Calculated properties

Y5OSe4 [No. 87]
functional: MACE-MPA-0 (machine-learned potential)
atomic volume: 22.2 Å³ per atom

hexagonal Gd2O3 [P-3m1], +3.6% shear strain between [11-20] and [1-100]
functional: HSE06+BSE
remark: doubtful: the k-points may have missed a band edge, or a crossing of bands
photon energy of the first optically allowed exciton resonance: 5.233 eV

AlV4Mo5 [No. 123]
functional: PET-OMAD-S (machine-learned potential)
remark: without LO-TO splitting
highest optical phonon frequency at Γ: 317 1/cm

Zr2AgNi3In2 [No. 115], +3% strain applied along the [001] axis
functional: r²SCAN
atomic volume: 16.5 Å³ per atom

Zn5S3Se2 [No. 160], uniaxial [0001] strain of -2.25%, laterally clamped
functional: vdW-DF2
calculated E_g (direct): 1.197 eV

Ca2Pd2Zn [No. 71], under +5.4% shear between [010] and [100]
functional: MACE-MPA-0 (machine-learned potential)
E_strain: 6.749 meV atom⁻¹
stress in shear: 1.838 GPa

α-Cr, biaxially strained by +0.5% in the (001) plane
functional: PET-MAD-S 1.6 (machine-learned potential)
E_strain: 0.780 meV atom⁻¹
mean in-plane stress σ_∥ (positive = tensile): 2.110 GPa

AuAg2Sn4 [No. 12]
functional: PET-OMAD-S (machine-learned potential)
G_VRH: 19.64 GPa
modulus of elasticity (Hill average): 53.90 GPa
Poisson's ratio ν_H in the Hill approximation: 0.373
aggregate compressional wave velocity V_P: 3.220 km/s
transverse elastic wave velocity in the polycrystal: 1.451 km/s
Debye temperature derived from elastic moduli: 172.4 K